Computed values

Compound	Symmetry	Method	Relative energy taking the R3m atomic ordering with 40% unlike-species pairs as zero [meV atom⁻¹]
STeW	No. 6	MACE-MPA-0+D3(BJ) (machine-learned potential)	0.189